DFT results

[r²SCAN] Cu1 Fe2 Ni3(511) in Cmmm: work function = 4.6 eV
[r²SCAN] Gd3 O6 Sc1 in Cmc21: shear modulus G = 61 GPa, Young's modulus = 160 GPa
[r²SCAN+rVV10] As2 Mo3 Te2 in R3m: volumetric mass density = 8.17 g/cc, energy relative to competing phases = 40 meV/atom, cohesive energy per atom = 4.42 eV atom⁻¹, density of states at the Fermi level = 0.45 per eV per atom
[r²SCAN] Cu5 Hg1 Se4 Sn2 Te4 in P2: volumetric mass density = 6.29 g/cc, energy relative to competing phases = 21 meV/atom, cohesive energy per atom = 3.10 eV atom⁻¹, density of states at the Fermi level = 0.33 per eV per atom
[r²SCAN] Tm2NiGe6 in Cmce: volumetric mass density = 8.37 g/cc, energy relative to competing phases = -27 meV/atom, density of states at the Fermi level = 0.20 per eV per atom
[r²SCAN] Mn1 O2 Zn1(130) in Pmn21: specific surface energy = 1.1 J/m^2
[r²SCAN] Fe1 Mo1 Ta2(211) in Fm-3m: work function = 4.0 eV
[phonons at Γ and the response to a field (r²SCAN+rVV10)] Bi1 Te3 Y1 in R-3m, temperature: 600, bands: hse06, carriers: holes, doping: 19: AMSET input static dielectric constant ε0 = 34.9, effective POP energy = 16 meV
[r²SCAN, with independent particles] NaCl-type ScP: k_film(365 nm) = 2.04, optical constant n of the film at a wavelength of 365 nm = 2.88
[r²SCAN] Ga1 Os1 P1 in Aea2: net magnetic moment μ = 0.0 μB/atom
[r²SCAN] RhIrSb6 in C2/m: shear modulus G = 64 GPa, Young's modulus = 159 GPa
[Meep, on r²SCAN+rVV10] Ta5Se8 in P63/mmc, gap: HSE06, wavelength: 193, period: 100, width: 30, height: 150: WGP extinction ratio at 193 nm = 27.1 dB, WGP transmittance at 193 nm = 29 %
[r²SCAN] Ca2 Li1 Mg3 in P63/mmc, spin-orbit: if heavy: ρ(300 K) for 8 nm × 8 nm wire (r2SCAN, SOC-corrected where applicable) = 23.9 μΩ cm, ρph(300 K) × density = 18.5 μΩ cm g/cm³
[strained cells' stresses (r²SCAN+rVV10)] AgInS2 in Pna21, temperature: 600, bands: hse06, carriers: holes, doping: 19: AMSET input longitudinal modulus = 80 GPa
[r²SCAN] ZnFe2S3 in Cmc21: net magnetic moment μ = 0.0 μB/atom
[r²SCAN] Hg1 O5 Ti2(01-1) in P-1: specific surface energy = 0.6 J/m^2
[r²SCAN+U] Co1 Fe1 Li2 O4 in P2/m: bulk modulus K = 137 GPa
[r²SCAN+U] CuO in I41/acd: volumetric mass density = 6.79 g/cc, energy relative to competing phases = 56 meV/atom [experimental value: CuO (C2/c): density = 6.45 g/cm³ (298 K)]
[r²SCAN, with independent particles] B1 In1 Ir6 Ta1 in F-43m: k_film(193 nm) = 2.08, optical constant n of the film at a wavelength of 193 nm = 1.90, layer thickness d (OD = 3, λ = 193 nm) = 51 nm
[a learned potential] B2 La1 Rh1 Ru2 in Cmmm, pair: Rh Ru: lowest two-atom swap energy from a machine-learned potential (MLIP-relaxed cells, no DFT relaxation) = 0.02 eV, E(lowest other ordering) − E(crystal) from an ML potential (ML-relaxed cells without DFT relaxation, smallest cells only unless clearly negative in another) = -2 meV/atom
[r²SCAN] B10 Mg7 Si2 in Pmn21: average volume per atom = 11 Å^3/atom
[r²SCAN] Al1 F6 In1 in P312: electronic dielectric permittivity εel (r2SCAN meta-GGA) = 2.17
[r²SCAN] Ba1 Cu1 Nd3 Te4 in R3m (remark: 4f moments left out): net magnetic moment μ = 0.0 μB/atom
[r²SCAN+rVV10] NaGaAs4 in Pnma: net magnetic moment μ = 0.0 μB/atom